compound, space group, functional, bulk modulus B [GPa]
TiWSi4, F222, PET-MAD-S 1.6 (machine-learned potential), 172